formula  space group  functional  position of the lowest unoccupied 4f level (r2SCAN+U) [eV]  highest filled 4f level in r2SCAN+U [eV]
EuF2  P63mc, hexagonal  r2SCAN+U, with Eu²⁺ and U = 5 eV  15.1  4.4
BrClEu  P4/nmm, tetragonal  r2SCAN+U, with Eu²⁺ and U = 5 eV  11.1  0.8
Eu3Se6Si2  C2/m, monoclinic  r2SCAN+U, with Eu²⁺ and U = 5 eV  10.6  0.2
EuSeO3  P21/m  r2SCAN+U, with Eu²⁺ and U = 5 eV  12.8  2.1
Eu3F5HO  Cm, monoclinic  r2SCAN+U, with Eu²⁺ and U = 5 eV  13.9  3.3
EuIF  P4/nmm  r2SCAN+U, with Eu²⁺ and U = 5 eV  11.5  0.8
Eu2TiO4  I4/mmm  r2SCAN+U, with Eu²⁺ and U = 5 eV  12.7  2.1
Li2EuGeS4  I-42m  r2SCAN+U, with Eu²⁺ and U = 5 eV  10.8  0.3